Calculated properties

Compound & Space group & Method & Stiffness matrix element C11 [GPa] & Stiffness matrix element C12 [GPa] & Stiffness matrix element C13 [GPa] & Stiffness matrix element C33 [GPa] & Stiffness matrix element C44 [GPa] & Stiffness matrix element C66 [GPa] \\
\hline
tetragonal MgZr2Ni9 & No. 123 & r²SCAN & 259 & 132 & 132 & 249 & 108 & 106 \\